With HSEsol, we obtain for a two-dimensional (2D) nanosheet of ScSbSeTe$_{2}$ (remark: doubtful) an electron affinity χ of 4.21 eV.